Calculated properties

When the band of the Si-C stretch of CH3 bonded to Si (mixed with the motion of the slab's own bonds; 8 modes per cell) on α-cristobalite SiO2(101) with 4.9 Si-CH3 per nm² (cell area 1.6 nm²) is calculated with rev-vdW-DF2 (remark: not checked against measurements; less sure, as it couples to atoms that were held), the infrared intensity (per cell, field normal to the surface) is 170 km/mol. We ran DFT (PBEsol) on the band of the wag of CH2 bonded to C and N (mixed with the umbrella of CH3 bonded to C; 3 modes per cell) at the reacting site after the step Si-H* + Hf(NEtMe)4 → Si-Hf(NEtMe)3* + HNEtMe on H-passivated Si(100)-2×1 surface made up of H–Si–Si–H dimers (cell area 1.2 nm²) (remark: not checked against measurements; the product may have lower forms) and found that its infrared intensity (per cell, field normal to the surface) is 3.7 km/mol.